Calculated properties

r²SCAN run on Ga₄Bi [Imma] finished: formation energy = 0.15 eV atom⁻¹
r²SCAN run on LaMoO₄Br [Pc] finished: formation energy = -2.69 eV atom⁻¹
r²SCAN run on KLiGa₂H₈ [R-3] finished: formation energy = -0.20 eV atom⁻¹
r²SCAN run on Pd₃PtIn [P-1] finished: formation energy = -0.39 eV atom⁻¹